Within SOGGA11, Nb2WS2Se4 (P3m1) is found to have a computed band gap E_g of 0.00 eV.